Cl-covered Ge(001)-2×1, neutral Te atom on Ge's site, 1.28 nm² cell by RPBE//r2SCAN+rVV10 (remark: r2SCAN+rVV10 missed its lab check) → E(top layer) − E(layer 9) -1.09 eV, layer-9-to-layer-2 segregation energy, negative values favour segregation -0.95 eV, segregation energy from the ninth to the third atomic layer (between the dimer rows), negative if favourable -0.23 eV, layer-9-to-layer-4 segregation energy, inter-row position, negative values favour segregation -0.30 eV, ΔE(9→4) under a dimer row, negative when favorable -0.03 eV, ΔE(9→6), negative when favorable -0.07 eV
CHCNH adsorbed on the Co/Si-terminated CoSi₂(110) surface by optB88-vdW//rev-vdW-DF2 (remark: the same calculation in rev-vdW-DF2 missed its lab check) → reaction energy to form it from the gases CH₄, NH₃ and H₂ 2.87 eV
V_In near the Al₂O₃/In-terminated InP(001) interface, 1.2 Å into the InP from interface 1, the upper cation-terminated (001) face of InP against Al₂O₃, site bonded to 2 O + 2 P by TASK (remark: one site in one model; one charge is only metastable; the defect moves or rebonds away from this site; includes a wider rearrangement of the stack; not converged with the cell's size; a charge may be bound only by the small cell; the same calculation in HSE06 missed its lab check) → (+2/+1) charge transition level above the VBM of InP -0.15 eV
aqueous cleavage of the In-O bond of In(OH)2(H2O)-OZn(OH)(H2O)2 (a cluster model of an oxide of In, Ga, Zn or Sn, such as IGZO or ITO) by H2O2 (keeping its O-O bond), 1 M etchant, 3 more waters treated explicitly, bond from the metal to the incoming group forms first by ωB97M-V/SMD//B3LYP-D4 (remark: this method missed its lab check; the change with temperature is unreliable; the metal has fewer neighbors than in many solids, so may react far more easily than its film; the metal may hold too few waters; ωB97M-V's barriers on metals are below measured ones; forms with a further bridge, which can be much lower, were left out) → Gibbs free energy barrier at 80 °C (largest rise from the reactants or any preceding minimum) 30.9 kJ/mol, log10 of the pseudo-first-order Eyring rate constant per bond in s⁻¹ at 80 °C and 1 mol/L etchant 8.3
a-InGaZnO (In:Ga:Zn = 1:4:1), O atom (bonded to 3 Ga; 2.63 Å from the defect) at an O vacancy holding one H (charge -1; as H on metal; the missing O was bonded to 2 Ga and 1 Zn; nearest metals Zn at 1.6 Å, Ga at 1.7 Å, Ga at 1.9 Å, Ga at 3.2 Å and Ga at 3.2 Å) by r²SCAN (remark: such values missed their lab check; a learned potential made the glass; metals trap two of the electrons, and in HSE06 such forms are almost never as stable as charge +1) → ¹⁷O quadrupolar coupling constant C_Q 6.12 MHz, asymmetry parameter η of the electric field gradient tensor 0.18
a-InGaZnO (In:Ga:Zn = 1:2:1), Ga atom (bonded to 4 O; 3.09 Å from the defect) at interstitial H (charge +1; as a hydroxyl; nearest metals Ga at 2.5 Å, Zn at 2.5 Å, Zn at 2.6 Å, In at 2.8 Å and Ga at 3.0 Å) by r²SCAN (remark: such values missed their lab check; a learned potential made the glass) → ⁷¹Ga quadrupolar coupling constant C_Q -14.0 MHz, asymmetry parameter η of the electric field gradient tensor 0.10
amorphous In-Zn oxide (In:Zn = 2:1), H atom (of a hydroxyl; nearest O at 0.975 and 2.19 Å; its O has Zn at 2.05 Å (which has 4 O), In at 2.21 Å (5 O), In at 2.26 Å (4 O)) at interstitial H (charge -1; as a hydroxyl; nearest metals Zn at 2.5 Å, Zn at 2.6 Å, Zn at 2.6 Å, In at 2.7 Å and In at 2.8 Å) by HSE06 on r2SCAN geometries (remark: such values missed their lab check, which had only other elements; a learned potential made the glass; it may ionize in a larger cell; metals trap two of the electrons, and in HSE06 such forms are almost never as stable as charge +1) → ²H quadrupole coupling C_Q (eQV_zz/h) 0.273 MHz, asymmetry parameter η of the electric field gradient tensor 0.06
As₂Se₃ (C2/m), Nb substituting for As (Nb_As), Wyckoff position 4i, 6-fold coordinated by Se, average bond length 2.68 Å by r2SCAN+rVV10 (remark: this charge state isn't settled) → d_min(Nb–Se), q = 0 2.43 angstrom, displacement of Nb from the lattice site in charge state 0 0.20 angstrom
reaction AlH3(N(CH3)3)* → AlH2(N(CH3)3)* + H* on Mo(110) precovered with 2.3 acac per nm², 1.75 nm² cell, acac: acetylacetonate by RPBE//rev-vdW-DF2 (remark: the layer has a lower arrangement that the search missed; the clean surface's cell may differ in width) → difference in gas-referenced transition-state energy between the covered and clean surfaces (covered − clean) 1.32 eV
OH/H-terminated AlN(10-10) (one OH on each surface Al, one H on each surface N), gain peak (mostly the antisymmetric C-H stretch of CH3 bonded to N) in the infrared difference spectrum (after less before, reacting groups only, field normal to the surface, 20 cm-1 line width) of the step O-H* + Hf(NMe2)4 → O-Hf(NMe2)3* + HNMe2, 0.9 nm² per periodic cell by r2SCAN+rVV10 (remark: not checked against measurements; noisy force constants; the product may have lower forms) → gain in integrated IR intensity per cell, taken as that of one line of matching height 21 km/mol
the reaction CCHCHCC* → CHCHC* + C2* on Si/Ti-terminated Ti5Si3(0001) by r2SCAN+rVV10//rev-vdW-DF2 (remark: not checked against measurements; run without spin, with rev-vdW-DF2's change with spin added; the program warned about an electronic state; an adsorbed atom has sunk below the surface) → reaction energy at infinite separation of the adsorbed species -2.46 eV
the aqueous cleavage of the Si-C bond of Si(OH)2F-CH3 (a cluster model of a low-k organosilicate) by water (helped by NH3), 3 further explicit waters, etchant at 1 mol/L, associative path by PBE0-D3(BJ)/SMD//B3LYP-D4 (remark: this method missed its lab check) → ΔG(separated reactants → reactant complex) at 25 °C 7.9 kJ/mol, ΔG at 25 °C from the separated reactants to the first transition state (Si–O bond formation with hydrogen transfer) 50.6 kJ/mol, relative Gibbs energy of the intermediate adduct (25 °C, separated reactants taken as zero) 34.2 kJ/mol, ΔG of TS2 vs. separated reactants (Si–C cleavage + H transfer, 25 °C) 146.6 kJ/mol, ΔG of the product complex vs. separated reactants (25 °C) -76.4 kJ/mol
threefold-coordinated Si with a dangling bond and three Si neighbours near the interface of SiO₂ with Si₀.₇₅Ge₀.₂₅(001) pseudomorphically strained to Si, 0.8 Å into the Si0.75Ge0.25 from interface 2, total charge 0, reaction: Si• + HCl → Si-Cl + H by r2SCAN+rVV10 (remark: one path at one site in one model; not checked against measurements) → asymptotic reaction energy (separated reactants to separated products) 0.93 eV
beta-Si₃N₄, Hf–O defect pair (Hf_Si–Oᵢ), charge -1, spin 1/2, about C1 symmetry, nucleus: N with 2 Si at 1.70 to 1.78 Å and 1 Hf at 2.08 Å, 2.06 Å from the atom with the most spin by DD-PBE0 on HSE06 geometries (remark: this charge is never the stable one) → isotropic ¹⁴N hfcc 14.5 MHz, ¹⁴N dipolar HFCC A_dip (A∥ = A_iso + 2A_dip) 25.7 MHz, ¹⁴N nuclear quadrupole coupling constant 1.88 MHz, spin density integrated over the atom's Voronoi cell 0.467 electrons
a-InGaZnO (In:Ga:Zn = 10:1:1), O atom (bonded to 1 In and 2 Ga; 2.77 Å from the defect) at an O vacancy holding two H (charge 0; as two H on metals; the missing O was bonded to 2 Ga and 1 Zn; nearest metals Ga at 1.6 Å, Ga at 2.1 Å, Zn at 2.1 Å, Ga at 3.2 Å and In at 3.5 Å) by LAK on r2SCAN geometries (remark: such values missed their lab check; a learned potential made the glass; includes a lasting rearrangement of the glass) → ¹⁷O quadrupolar coupling constant C_Q 5.94 MHz
amorphous ternary oxide containing indium and zinc in a mole ratio of 5 to 1, In atom (bonded to 6 O; 3.92 Å from the defect) at an O vacancy holding one H (charge +1; as H on metal; the missing O was bonded to 3 In; nearest metals In at 1.9 Å, In at 2.0 Å, In at 2.1 Å, Zn at 3.5 Å and In at 3.5 Å) by r²SCAN (remark: not checked against measurements; a learned potential made the glass; without the cell's charged background, about 0.2 eV higher per unit of positive charge; with the core hole its sign may differ) → ΔEB(In 1s, initial state) with respect to the pristine-film In average -0.27 eV, initial-state ΔBE(In 1s) vs. the same atom without the defect -0.31 eV
Si₀.₅Ge₀.₅(100) with the buckled-dimer p(2×2) reconstruction, originally bare, with an adsorbed O density of 19.6 atoms nm⁻², 1.23 nm² slab cell by r2SCAN+rVV10 (remark: a rebuilt layer, which a real surface needn't reach; one random arrangement of the alloy) → q_O from Bader charge analysis, averaged over added O with 2 Si in the first coordination shell -1.69 e, average O–Si distance for added O with 2 bonded Si neighbours 1.628 angstrom
the aqueous cleavage of the Al-O bond of AlCl2(H2O)-OAl(OH)2(H2O) (a cluster model of Al2O3) by F⁻, 3 further explicit waters, etchant at 1 mol/L, a path on which the metal first binds the new group by ωB97M-V/C-PCM//B3LYP-D4 (remark: this method missed its lab check; includes the metal's uptake of water; the metal may hold too few waters; forms with a further bridge, which can be much lower, were left out) → ΔG(separated reactants → reactant complex) at 25 °C -61.5 kJ/mol, ΔG at 25 °C from the separated reactants to the first transition state (Al–F bond formation with hydrogen transfer) -30.2 kJ/mol, G(intermediate) − G(separated reactants) at 25 °C (bond intact, new non-aqua ligand on the metal) -103.3 kJ/mol, Gibbs free energy of TS2 (Al–O bond cleavage) relative to the separated reactants at 25 °C -47.1 kJ/mol, ΔG of the product complex vs. separated reactants (25 °C) -84.0 kJ/mol
amorphous HfO₂ (6.7 F nm⁻²), ligand transfer F* + SiCl(CH3)3 → Cl* + SiF(CH3)3, which hands Cl to a top Hf atom (originally bonded to 5 F and 1 O), 1.19 nm² slab cell by transition-state theory on HSE06-D3(BJ)//r2SCAN+rVV10 (remark: r2SCAN+rVV10 missed its lab check on barriers; one patch of a glass that a learned potential made; the barrier may be largely the molecule's release from another site; the surface is metastable, as it has a lower form) → log10 of the kinetic constant in s⁻¹ for the adsorbed molecule passing over the barrier at 150 °C -0.9, log10 of the kinetic constant in s⁻¹ for the adsorbed molecule passing over the barrier at 250 °C 1.6, log10 of the kinetic constant in s⁻¹ for the adsorbed molecule passing over the barrier at 350 °C 3.3
bare NiSi(010), in the setting Pnma, whose b is the shortest axis, recoil ejection of Si from the surface, kick 25° from the outward normal at a random open azimuth to the Si atom, which has 4 Si-Ni and 1 Si-Si bonds to the surface and lies 0.01 Å below the highest atom, 1.13 nm² cell at 0 K, one trajectory after a recoil of 9.137 eV by r2SCAN molecular dynamics → strongest attractive force pulling the silicon atom back towards the surface 2.74 eV/Å, displacement of Si along the outward surface normal at the maximum restoring force 2.08 angstrom, trajectory angle to the surface normal upon detachment of the silicon 63 degrees, parallel kinetic energy E∥ of Si on clearing the surface 2.13 eV, slab kinetic energy as the Si atom clears the surface 0.42 eV, displacement of the most displaced slab atom as the silicon atom clears the surface 0.59 angstrom
bare anatase TiO2(101), F atom (bonded to Ti of the surface; F-surface Ti 1.95 Å) of reacted NF3 (split into NO (with O from the slab, with no bond to the surface) and 3 × F (on Ti)), coverage 0.86 per nm² by HSE06 ΔSCF on r2SCAN+rVV10 geometries (remark: its lab check passed, but had no case like this; other products may be lower; less sure, as electrons probably drifted into a level that the hole pulls down) → BE(F 1s) relative to E_vac of the surface prior to adsorption (single-line experimental calibration) 689.83 eV
gas-phase ligand exchange Ni(CH2CHCH2)Cp + In(CH3)3 → Ni(CH3)Cp + In(CH2CHCH2)(CH3)2 by collision-limit rate theory on r2SCAN-D4//ωB97X-D3(BJ) (remark: not checked against measurements; no saddle was found, and the real rate may be far lower; one step's saddle wasn't found in DFT; needs a change of spin, so may be far slower; another path, which needs no crossing of spins, may set the rate) → decadic logarithm of an upper limit on the high-pressure rate constant k∞ (cm³ molecule⁻¹ s⁻¹) on the triplet potential energy surface at 100 °C -27.4, decadic logarithm of an upper limit on the high-pressure rate constant k∞ (cm³ molecule⁻¹ s⁻¹) on the triplet potential energy surface at 200 °C -23.2, decadic logarithm of an upper limit on the high-pressure rate constant k∞ (cm³ molecule⁻¹ s⁻¹) on the triplet potential energy surface at 300 °C -20.4, decadic logarithm of an upper limit on the high-pressure rate constant k∞ (cm³ molecule⁻¹ s⁻¹) on the triplet potential energy surface at 400 °C -18.5
chd* → cyclo[CH₂CHCHCHCHCH]* + H* over ruthenium (0001) precovered with 2.9 PF₃ adsorbates per nm², 1.02 nm² cell, chd: 1,3-cyclohexadiene by harmonic transition-state theory on optB88-vdW//rev-vdW-DF2 (remark: the same calculation in rev-vdW-DF2 missed its lab check on clean surfaces' barriers; any barrier to entering the layer is left out; may be too fast, as any rise to the separated fragments isn't counted) → log10 of the reactive sticking coefficient at 300 °C, neglecting site blocking by the layer 0.0
an extra Ir atom in amorphous Ta3N5, charge +3, Fermi level at mid-gap, mean over cells' lowest sites by DD-PBE0 on r2SCAN geometries (remark: not checked against measurements; a learned potential made the glass) → solution energy relative to a free Ir atom -7.05 eV
Cl/Co(0001) with 14.3 Cl atoms nm⁻² adsorbed on the originally clean surface, removal of one surface atom as CoCl2(g), 0.63 nm² slab cell by rev-vdW-DF2//r2SCAN+rVV10 (remark: not checked against measurements; a rebuilt layer, which a real surface needn't reach; an upper bound; its electronic state is in doubt) → lowest removal energy found among the sites, with any ligands supplied by the surface 1.09 eV
amorphous ternary oxide containing gallium and zinc in a mole ratio of 5 to 1, O atom (bonded to 2 Ga and 1 Zn; 3.45 Å from the defect) at an O vacancy holding one H (charge +1; as H on metal; the missing O was bonded to 2 Ga and 1 Zn; nearest metals Ga at 1.8 Å, Ga at 2.2 Å, Zn at 2.4 Å, Ga at 2.9 Å and Ga at 3.1 Å) by r²SCAN (remark: not checked against measurements; a learned potential made the glass; without the cell's charged background, about 0.2 eV higher per unit of positive charge; with the core hole its sign may differ) → ΔEB(O 1s, initial state) with respect to the pristine-film O average -0.14 eV, initial-state ΔBE(O 1s) vs. the same atom without the defect -0.06 eV
baddeleyite (ZrO₂), C–Mg defect pair (C_O–Mg_Zr), charge 0, spin 1, on the O site with 3 Zr at a mean 2.09 Å, about C1 symmetry, nucleus: O with 1 C at 1.32 Å, 1 Mg at 2.16 Å and 2 Zr at 2.21 to 2.75 Å, 1.32 Å from the atom with the most spin by HSE06 → Fermi contact hyperfine coupling a_iso of ¹⁷O -13.5 MHz, axial component of the ¹⁷O hyperfine tensor, (A∥ − A_iso)/2 12.4 MHz, ¹⁷O CQ -5.54 MHz, ηQ 0.43, spin density integrated over the atom's Voronoi cell 0.285 electrons, local s-channel spin population (PAW-sphere projection) 0.004 electrons
the gas-phase dissociation Nb(O)Et3⁻ → Nb(O)Et2 + C2H5⁻ by ωB97M-V//ωB97X-D3(BJ) (remark: not checked against measurements) → D(0 K) 3.62 eV
ordered AlSb₀.₅As₀.₅ (P-4m2), Mn substituting for Al (Mn_Al), atomically ordered alloy, growth limit most favourable to defect formation, manganese and aluminum chemical potentials of -0.43 and -0.3 eV, respectively, measured from the elements by r2SCAN+rVV10 with HSE06 band edges (remark: the defect may not keep this charge in a larger cell; not checked against measurements) → charge-state +2 formation energy (EF at the VB maximum) 1.96 eV, charge-state +1 formation energy (EF at the VB maximum) 1.36 eV
polar orthorhombic (Pca21) Hf₀.₅Zr₀.₅O₂ with Sr on 3.12% of the cation sites and W on 3.12% of the cation sites, fully relaxed Hf₁₅Zr₁₅SrWO₆₄ supercell, one special quasi-random structure by r2SCAN+rVV10 → average AIM (Bader) charge of Sr 1.59 e, average AIM (Bader) charge of Hf 2.73 e, average AIM (Bader) charge of Zr 2.69 e, average AIM (Bader) charge of W 3.13 e, average AIM (Bader) charge of O -1.34 e
Si₃H₈* → SiH₃SiHSiH₃* + H* on NiSi₂(111), Si-terminated, 5.2 CH₂CHCH₂ nm⁻² precoverage, slab cell with a surface area of 1.15 nm² by harmonic transition-state theory on RPBE//rev-vdW-DF2 (remark: the layer has a lower arrangement that the search missed; the surface itself rearranges; the layer rearranges into a lower form than its reference; the search may have missed a lower arrangement of the layer; the barrier may be too low, as DFT didn't follow the whole path) → log10 of the reactive sticking coefficient at 300 °C, neglecting site blocking by the layer -24.4
GaAs (F-43m), tellurium on the arsenic sublattice at the As core of an undissociated 60° perfect dislocation, Burgers vector 1/2⟨110⟩, line along ⟨110⟩, glide plane (111), core structure: glide set, with a 5/7 ring and a single period, one defect per 16.0 Å of line by HSE06 on r2SCAN geometries (remark: not checked against measurements) → thermodynamically stable defect charge state at the core, midgap Fermi level 1 e, stable q (bulk site, EF − EV = Eg/2) 1 e